Calculated properties

compound & symmetry & case & method & remark & result \\
\hline
Pd-Au compound Pd$_3$Au$_7$ & C2/m & - & GGA-PBEsol & - & density of states N(E) averaged over approximately E$_F$ ± 0.4 eV 0.421 states/eV per atom \\
zirconium palladium arsenide ZrPdAs & P31m & neutral arsenic antisite on the palladium site (As$_\text{Pd}$), 27-atom simulation cell & HSE06 & - & density of states N(E) averaged over approximately E$_F$ ± 0.4 eV 0.376 states/eV per atom \\
CaNiPN & P4/nmm & (100) face, film thickness 7.2 Å & r²SCAN & - & calculated band gap 0.00 eV \\
BaAu$_2$SiSe$_4$ & I222 & (001) face, film thickness 12.4 Å & HSE06 & - & calculated smallest direct gap 2.153 eV \\
Gd2SCl4 & C2/c & (001) surface, 3.4 Å film & HISS & - & calculated band gap 3.86 eV \\
InGa2AlP2As2 & Fmm2 & - & r²SCAN & - & aggregate shear-wave velocity V$_S$ 3.160 km/s; Debye characteristic temperature from elastic data 368.6 K \\
cesium rubidium copper arsenide CsRb$_3$Cu$_2$As$_2$ & Pm & neutral rubidium vacancy (V$_\text{Rb}$) (next to 4 As, 2 Cs, 4 Cu and 5 Rb), vs. pure elements, 32 atoms/cell & GGA-PBEsol & - & formation energy 0.99 eV \\
TiWCu & P4/nmm & (100) surface, 4.7 Å film & GGA-PBEsol & - & work function φ 3.92 eV \\
trigonal ordered HfSe$_{0.25}$S$_{0.25}$Te$_{1.5}$ & P3m1 & - & r²SCAN+D3(BJ) & - & density 7.510 g/cm3; average nearest-neighbour interatomic distance 2.749 Å; cell parameter a 7.772 Å; c 6.723 Å; mean nearest-neighbour (NN) distance of selenium for a coordination number of 3 2.695 Å; mean nearest-neighbour (NN) distance of sulfur for a coordination number of 3 2.554 Å \\
YCo2Si2 & I4/mmm & (100) surface, 11.5 Å film & HISS & - & density of states N(E) averaged over approximately E$_F$ ± 0.2 eV 0.335 states/eV per atom \\
platinum telluride PtTe$_5$ & P2/m & - & LDA & doubtful: it includes the strain energy of another functional's geometry & formation energy from the elements -0.10 eV per atom \\
Co$_8$Fe$_4$Si$_3$Ge & P4/mmm & - & MS-PBEl & - & net magnetization 1.42 μB/atom \\